With r2SCAN, we obtain for ScCuSi (P6₃/mmc) a formation energy of -0.66 eV per atom.
Calculations on Sc₄Co₃Ga (P4/mmm) with r2SCAN (remark: doubtful: it includes the strain energy of another functional's geometry) yield a formation energy of -0.42 eV per atom.